Calculated properties

## Sc3SbTe2 [C2/c]
DFT-r2SCAN results
mean nearest-neighbour (NN) distance of scandium for a coordination number of 6: 2.950 Å